Task: estimate the r2SCAN result for LiNiGa2 in Fm-3m.
Answer: bulk modulus 111 GPa

Q: What does MACE-MPA-0 (machine-learned potential) give for monoclinic Co2 Mn1 Ni3 in #12?
A: The bulk modulus is 178 GPa.

Task: estimate the PBEsol result for tetragonal Ag1 In2 Li1 S4 in #82.
Answer: bulk modulus 49 GPa

Q: What does PET-OMAD-S (machine-learned potential) give for trigonal As5 Ga6 P1 in #156?
A: The bulk modulus is 66 GPa.